| crystal | symmetry | theory | result |
|---|---|---|---|
| MnP₄Si₂ | Cm, #8 | GGA-PBE | total magnetic moment per atom 0.14 μB per atom |
| F₂OPd₂ | C2/c, #15 | r²SCAN | total magnetic moment per atom 0.00 μB per atom |
| AcBa₃CeO₆ | P3m1, #156 | HSE | theoretical energy gap 1.34 eV |
| Lu2MgS4 | Fd-3m | r2SCAN+rVV10 | D_calc 5.14 g/cm^3; energy above the convex hull of competing phases -6 meV per atom; cohesive energy 5.49 eV atom⁻¹ |
| F₂PtTh₂ | P-3m1, #164 | r2SCAN+rVV10 | total magnetic moment per atom 0.00 μB per atom |
| Li₇Pd | P-6m2, #187 | r²SCAN | D_calc 1.91 g/cm^3; energy above the convex hull of competing phases 35 meV per atom; cohesive energy 2.00 eV atom⁻¹; Fermi-level density of states 0.38 per eV per atom |
| F₂FeO₃ | P6₃/mmc, #194 | r²SCAN | volume 14.6 Å^3/atom |
| BS₃Tb | P6₃/m, #176 | r²SCAN | formation energy per atom -1.33 eV atom⁻¹ |
| Ge₂MnNdRh | I-4m2, #119 | r²SCAN | D_calc 8.12 g/cm^3; Fermi-level density of states 0.373 per eV per atom |
| Li2Ag2O3 | P-1 | r²SCAN | formation energy per atom -0.91 eV atom⁻¹ |
| Mn3Ir3Ga2B | P-62m | r²SCAN | largest atomic magnetic moment 3.77 Bohr magnetons; magnetisation μ0M 1.21 T; Fermi-level spin polarization magnitude 13 %; energy of the lowest non-ferromagnetic order relative to the ferromagnetic state 31 meV per magnetic atom |
| CoCsTe₂ | P-1, #2 | r2SCAN+rVV10 | formation energy per atom -0.54 eV atom⁻¹ |